When one impact of a neutral 25 eV Ar atom on initially bare Si(100), with buckled dimers (p(2×2)), after adding 13.5 F per nm² (incident along the normal, aimed at a point 0.1 Å from the highest Si atom, on a line that passes 1.30 Å from F 0.8 Å above the top and 1.50 Å from F 0.6 Å above the top, slab at 0 K, depths below the host's highest atom, negative above it) is calculated with r2SCAN molecular dynamics (remark: one trajectory, not a mean), the r(projectile–nearest atom) at t = 1.2 fs is 3.23 Å, the r(projectile–nearest atom) at t = 7.1 fs is 2.65 Å, the r(projectile–nearest atom) at t = 13.1 fs is 2.13 Å, the r(projectile–nearest atom) at t = 19.6 fs is 1.81 Å, the r(projectile–nearest atom) at t = 24.7 fs is 1.56 Å and the r(projectile–nearest atom) at t = 36.4 fs is 2.14 Å.